Simulation summary

GGA-PBEsol gives the band of the symmetric C-H stretch of CH3 bonded to Hf (one mode per cell) at the reacting site after the step O-H* + Hf(MeCp)2Me(OMe) → O-Hf(MeCp)Me(OMe)* + MeCpH on α-cristobalite SiO2(101) with a single-silanol density of 4.9 nm⁻² (cell area 1.6 nm²) (remark: not checked against measurements; the product may have lower forms) an infrared intensity (per cell, field normal to the surface) of 0.0 km/mol.